crystal & system & functional & center-of-mass distance from the midplane of the sheet [Å] & lateral distance of the center of mass from the defect center [Å] & molecular tilt angle relative to the sheet normal [deg] & charge carried by the molecule according to Bader partitioning [e] & d$_{min}$(H···H), molecule to sheet [Å] & shortest interatomic distance between the molecule's hydrogen and the sheet's carbon [Å] \\
\hline
H$_2$/porous graphene (one molecule, free-standing sheet, fused two-ring C10 unit removed, 8 rim atoms with one H each) & noncovalently adsorbed & r2SCAN+rVV10 & 1.96 & 0.17 & 79 & 0.00 & 2.66 & 3.37 \\